Computed values

According to r2SCAN-D4//ωB97X-D3(BJ), the gas-phase protolysis Cu(hfac)(vtms) + N2H4 → Cu(NH2NH)(vtms) + Hhfac (Hhfac: hexafluoroacetylacetone (enol), hfac: hexafluoroacetylacetonate, vtms: vinyltrimethylsilane, SiC5H12) (remark: the same calculation in ωB97M-V missed its lab check on transition metals' reaction enthalpies) has a Δ_rH(298 K) of 156.2 kJ/mol.
According to DFT (LDA), perovskite SrTiO3 with 2 Sr replaced by Na and 2 Ti by Nb in a supercell of 8 formula units (one SQS supercell, lattice and ions fully relaxed) (remark: not checked against measurements) has an excess energy over a mechanical mixture of 0.75 perovskite SrTiO3 and 0.25 perovskite NaNbO3 of 49.0 meV per formula unit.
According to DD-PBE0, diffusion of the B interstitial or interstitialcy along the Σ3 (112)[1-10] symmetric tilt grain boundary in diamond-cubic Si (charge 0) (remark: not checked against measurements; a filled level lies in the conduction band, so the defect's own charge may not be the cell's; its electronic state is unsure) has an excess migration barrier over bulk for the easiest direction of 0.73 eV and a migration barrier in the easiest direction minus the bulk's, plus the segregation energy of -0.43 eV.
According to DFT (LDA), tetragonal (P42/nmc) ZrO2 with Mg on 6.25% of the cation sites and Ta on 12.5% of the cation sites (stress-free, one quasi-random Zr26Ta4Mg2O64 cell) (remark: the same calculation in r2SCAN+rVV10 missed its lab check) has an energy difference from the polar Pca2_1 phase, E − E(Pca2_1) of 14.4 meV per formula unit.
According to PBEsol + harmonic transition-state theory on rescaled r2SCAN geometries and vibrations, P interstitial migration in Ta (Im-3m) (PH3/H2 atmosphere at 1 bar per gas, treated as a dilute solid solution with no compound precipitation) (remark: not checked against measurements) has a log10 permeability in atoms/(m·s) at 100 °C of 5.5 and a log10 permeability in atoms/(m·s) at 400 °C of 13.5.
At the transition-state theory with Eckart tunneling on PW6B95-D3(BJ)//ωB97X-D3(BJ) level, the gas-phase oxidative addition IrCl3 + CH3CH2I → Ir(C2H5)Cl3I (remark: the same calculation in ωB97M-V missed its lab check on rates; part of the path wasn't followed, so the barrier may be higher; needs a change of spin, so may be far slower; another path, which needs no crossing of spins, may set the rate; overstated, as the saddle lies below the reactants; may be far slower at low pressure; strong spin-orbit coupling is left out; backside and radical paths weren't searched) shows a log10 of the HPL rate coefficient (cm³ molecule⁻¹ s⁻¹) on the singlet PES at 100 °C of -13.1, a log10 of the HPL rate coefficient (cm³ molecule⁻¹ s⁻¹) on the singlet PES at 200 °C of -13.7, a log10 of the HPL rate coefficient (cm³ molecule⁻¹ s⁻¹) on the singlet PES at 300 °C of -14.1 and a log10 of the HPL rate coefficient (cm³ molecule⁻¹ s⁻¹) on the singlet PES at 400 °C of -14.3.
According to PBEsol ΔSCF on r2SCAN+rVV10 geometries, a C atom (in C8H20N2Si; bonded to 2 H, N and C; C-N 1.46 Å, C-C 1.52 Å; one of 2 alike) of reacted SiH2(NEt2)2 (split into C8H21N2Si (on Mo) and H (on Mo)) on clean Mo(110) (θ = 0.65 nm⁻²) (remark: not checked against measurements; other products may be lower) has a core-level C 1s binding-energy shift (relative to C bonded to 2 H, N and C in gaseous SiH2(NEt2)2, after adding the adsorbate-free surface's work function) of -0.84 eV.
According to PBEsol ΔSCF on HSE06 geometries, an N atom (bonded to 1 Si at 1.77 Å and 3 Ga at 1.98 to 2.04 Å; bonded to the added Si; 1.4 Å into the GaN from the interface at the Ga face (0001) of GaN) at a Ga dangling bond (backed by three N) with Si in place of the Ga (charge +1; spin moment 1 μB; 0.8 Å into the GaN from the interface at the Ga face (0001) of GaN) in a stack of GaN capped with SiO2 on its polar surfaces (remark: atoms' shifts narrowly missed their lab check; one small model of the interface; the mean of any spin-split line) has a N 1s CLS vs. the same atom with the defect absent of 0.96 eV.